Computed values

| formula | symmetry | case | theory | remark | transition level ε(3-/2-) measured from the VBM [eV] | transition level ε(3-/2-) measured down from the CBM [eV] |
|---|---|---|---|---|---|---|
| HgGa₄P₄Se | R3m | P monovacancy (V_P), 3a position with (x, y, z) = (0, 0, 0.05) | r²SCAN with HSE06 band edges | further charges may be stable | 1.50 | 0.13 |